Computed values

## La6In5Sb (space group Immm)
r2SCAN results
In 5p electron count per atom (filled states): 1.9
In 5p-band center vs. EF (occupied states): -1.54 eV
Sb 5s electron count per atom (filled states): 1.5
Sb 5s-band center vs. EF (occupied states): -9.46 eV
Sb 5p electron count per atom (filled states): 3.5
Sb 5p-band center vs. EF (occupied states): -2.70 eV

## InRh4Nb3 (space group Pmma)
r2SCAN results
Nb 4d electron count per atom (filled states): 4.1
Nb 4d-band center vs. EF (occupied states): -2.69 eV
Rh 4d electron count per atom (filled states): 8.2
Rh 4d-band center vs. EF (occupied states): -3.03 eV
In 5s electron count per atom (filled states): 1.1
In 5s-band center vs. EF (occupied states): -7.00 eV

## Rb2Ti2O5 (space group C2/m)
r2SCAN results
Rb 4p electron count per atom (filled states): 6.0
occupied Rb 4p band centre relative to the VBM: -8.99 eV
Ti 3d electron count per atom (filled states): 2.1
occupied Ti 3d band centre relative to the VBM: -2.24 eV
O 2p electron count per atom (filled states): 5.0
occupied O 2p band centre relative to the VBM: -1.53 eV

## ZnCuPtMg (space group I-4m2)
r2SCAN results
Pt 5d electron count per atom (filled states): 9.4
Pt 5d-band center vs. EF (occupied states): -3.59 eV
Cu 3d electron count per atom (filled states): 9.8
Cu 3d-band center vs. EF (occupied states): -3.21 eV
Zn 3d electron count per atom (filled states): 10
Zn 3d-band center vs. EF (occupied states): -7.66 eV

## Cr2KCs2Br7 (space group I4/mmm)
r²SCAN+U+rVV10 results
Cs 5p electron count per atom (filled states): 6.0
Cs 5p-band center vs. EF (occupied states): -8.56 eV
K 3p electron count per atom (filled states): 6.0
K 3p-band center vs. EF (occupied states): -14.17 eV
Cr 3d electron count per atom (filled states): 4.7
Cr 3d-band center vs. EF (occupied states): -2.32 eV

## Mo5W (space group Cmmm)
r2SCAN results
W 5d electron count per atom (filled states): 4.8
W 5d-band center vs. EF (occupied states): -3.10 eV
Mo 4d electron count per atom (filled states): 5.2
Mo 4d-band center vs. EF (occupied states): -3.01 eV

## La6GeN4 (space group Cmcm)
r2SCAN results
La 5d electron count per atom (filled states): 1.7
La 5d-band center vs. EF (occupied states): -2.26 eV
La 4f electron count per atom (filled states): 0.2
La 4f-band center vs. EF (occupied states): -2.20 eV
Ge 4s electron count per atom (filled states): 1.4
Ge 4s-band center vs. EF (occupied states): -7.83 eV

## Pd3Cu2Si (space group Cmmm)
r2SCAN results
Pd 4d electron count per atom (filled states): 9.4
Pd 4d-band center vs. EF (occupied states): -3.69 eV
Cu 3d electron count per atom (filled states): 9.8
Cu 3d-band center vs. EF (occupied states): -2.45 eV
Si 3p electron count per atom (filled states): 2.8
Si 3p-band center vs. EF (occupied states): -4.99 eV

## Sn4GaMg3Ba2 (space group P-4m2)
r2SCAN results
Sn 5s electron count per atom (filled states): 1.6
Sn 5s-band center vs. EF (occupied states): -7.32 eV
Sn 5p electron count per atom (filled states): 3.7
Sn 5p-band center vs. EF (occupied states): -2.21 eV

## IrB3 (space group P-6m2)
r2SCAN results
Ir 5d electron count per atom (filled states): 7.7
Ir 5d-band center vs. EF (occupied states): -4.45 eV
B 2p electron count per atom (filled states): 2.4
B 2p-band center vs. EF (occupied states): -6.61 eV

## GaAg4Mg (space group P4/mmm)
r2SCAN results
Ag 4d electron count per atom (filled states): 9.8
Ag 4d-band center vs. EF (occupied states): -5.10 eV
Ga 4s electron count per atom (filled states): 1.4
Ga 4s-band center vs. EF (occupied states): -6.23 eV
Ga 4p electron count per atom (filled states): 2.4
Ga 4p-band center vs. EF (occupied states): -3.67 eV

## Au9Mg3Y2 (space group C222)
r2SCAN results
Y 4d electron count per atom (filled states): 2.2
Y 4d-band center vs. EF (occupied states): -2.99 eV
Au 5d electron count per atom (filled states): 9.7
Au 5d-band center vs. EF (occupied states): -4.88 eV

## SrAg2O3 (space group Pmmn)
r2SCAN results
Ag 4d electron count per atom (filled states): 9.4
Ag 4d-band center vs. EF (occupied states): -4.03 eV
O 2p electron count per atom (filled states): 5.1
O 2p-band center vs. EF (occupied states): -3.17 eV

## MoBaO3 (space group C222_1)
r²SCAN+U results
Ba 5p electron count per atom (filled states): 5.9
occupied Ba 5p band centre relative to the VBM: -12.41 eV
Mo 4d electron count per atom (filled states): 3.8
occupied Mo 4d band centre relative to the VBM: -4.04 eV
O 2p electron count per atom (filled states): 5.0
occupied O 2p band centre relative to the VBM: -3.82 eV

## WOCl3 (space group P42/mnm)
r²SCAN+U+rVV10 results
W 5d electron count per atom (filled states): 3.5
occupied W 5d band centre relative to the VBM: -4.30 eV
O 2p electron count per atom (filled states): 4.8
occupied O 2p band centre relative to the VBM: -4.66 eV
Cl 3p electron count per atom (filled states): 5.3
occupied Cl 3p band centre relative to the VBM: -2.68 eV

## PtIrGe2 (space group Pmc2_1)
r2SCAN results
Ir 5d electron count per atom (filled states): 8.1
Ir 5d-band center vs. EF (occupied states): -3.28 eV
Pt 5d electron count per atom (filled states): 8.9
Pt 5d-band center vs. EF (occupied states): -4.11 eV
Ge 4s electron count per atom (filled states): 1.4
Ge 4s-band center vs. EF (occupied states): -9.46 eV